Computed values

compound, system, method, remark, reaction energy of the ligand's uptake [eV]
HfF4(100), "reaction Hf(OH)3* + F* + H2O(g) → Hf(OH)4* + HF(g) at a top Hf atom (originally bonded to 6 F), 1.52 nm² cell", HSE06-D3(BJ)//r2SCAN+rVV10, not checked against measurements, 0.38
NiCl2(10-14) with a single NiCl2 unit added, "reaction Ni* + en(g) → Ni(en)* (en = ethylenediamine) at the added Ni atom (originally bonded to 4 Cl), 1.44 nm² cell", HSE06-D3(BJ)//r2SCAN+rVV10, not checked against measurements, -2.80
m-ZrO2(-111) fluorinated to 18.0 F per nm², "reaction Zr(CF3COO)2* + F* + CF3COOH(g) → Zr(CF3COO)3* + HF(g) at a top Zr atom (originally bonded to 6 F; already out on the surface, 6.4 Å from its lattice site), in a rebuilt form of the surface, 1.33 nm² cell", RPBE//r2SCAN+rVV10, "not checked against measurements; includes a rearrangement of the surface; the surface has many rebuilt forms, and lower ones may exist; the surface is metastable, as it has a lower form", 0.50
ZnF2(110), "reaction Zn* + N2H4(g) → Zn(N2H4)* at a top Zn atom (originally bonded to 5 F), 1.65 nm² cell", RPBE//r2SCAN+rVV10, not checked against measurements, -1.21